Computed values

Calculations on the SiHCl3* → SiHCl2* + Cl* reaction on Ru-precovered (16.5 Ru/nm²) RuSi(110) of CsCl type with Ru/Si termination (0.97 nm² cell) with harmonic transition-state theory on optB88-vdW//rev-vdW-DF2 (remark: the same calculation in rev-vdW-DF2 missed its lab check on clean surfaces' barriers; the program warned about an electronic state; an adsorbed state may be short-lived; it may split as it lands; the saddle is mainly another motion than the bond's breaking; further bonds break past the saddle) yield a log10 of the forward rate constant in s⁻¹ (200 °C) of 11.5, a log10 of the forward rate constant in s⁻¹ (300 °C) of 11.6 and a log10 of the forward rate constant in s⁻¹ (400 °C) of 11.8. Calculations on CH3OH* → CH3* + OH* on Mo(110) precovered with 6.2 I atoms/nm² (1.12 nm² cell) with harmonic transition-state theory on r2SCAN+rVV10//rev-vdW-DF2 (remark: the same calculation in rev-vdW-DF2 missed its lab check on clean surfaces' barriers; only an estimate, as no saddle converged) yield a log10 of the forward rate constant in s⁻¹ (200 °C) of 3.7, a log10 of the forward rate constant in s⁻¹ (300 °C) of 5.5, a log10 of the forward rate constant in s⁻¹ (400 °C) of 6.8, a log10 of the backward rate constant in s⁻¹ (300 °C, per site at unit coverages) of -6.8 and a log10 of the reaction probability per collision from the gas (300 °C, if the layer doesn't block it) of -6.4.